Simulation summary

We ran r²SCAN on the (100) surface of Zr3W3N4 in C2 (15.7 Å film) and found that its ⟨d_NN⟩ is 2.107 Å, its slab thickness between the outermost nuclei is 14.46 Å and its minimum distance between any two atoms is 2.011 Å.
We ran HSE06 on the monoclinic Sr₂SiO₄ (110) surface in P2₁/m (7.7 Å film) and found that its ⟨d_NN⟩ is 1.870 Å, its slab thickness between the outermost nuclei is 7.301 Å and its minimum distance between any two atoms is 1.616 Å.
We ran PBEsol on the tetragonal SmB₂C₂ (101) surface in P4/mbm (6.1 Å film) and found that its ⟨d_NN⟩ is 1.687 Å, its slab thickness between the outermost nuclei is 4.917 Å and its minimum distance between any two atoms is 1.455 Å.
We ran r²SCAN on the tetragonal NaLi₂CrO₄ (100) surface in I4̄2m (5.0 Å film) and found that its ⟨d_NN⟩ is 1.843 Å, its slab thickness between the outermost nuclei is 4.161 Å and its minimum distance between any two atoms is 1.663 Å.
When the monoclinic MgRuO₄ (001) surface in P2/c (10.1 Å film) is calculated with r²SCAN, the ⟨d_NN⟩ is 1.846 Å, the slab thickness between the outermost nuclei is 9.327 Å and the minimum distance between any two atoms is 1.743 Å.
When the tetragonal AgCd₂AlSe₄ (100) surface in I4̄2m (15.0 Å film) is calculated with HSE06, the ⟨d_NN⟩ is 2.468 Å, the slab thickness between the outermost nuclei is 15.44 Å and the minimum distance between any two atoms is 2.331 Å.
We ran r2SCAN+D3(BJ) on a two-dimensional structure of orthorhombic WMoS₄ in Cmm2 (2 layers) and found that its ⟨d_NN⟩ is 2.400 Å, its separation of the outermost nuclei along the surface normal is 9.410 Å and its mean layer spacing is 6.294 Å.
We ran PBEsol on the monoclinic Tb₂Fe₂CSi₂ (010) surface in C2/m (3.9 Å film) and found that its ⟨d_NN⟩ is 2.085 Å, its slab thickness between the outermost nuclei is 2.404 Å and its minimum distance between any two atoms is 1.723 Å.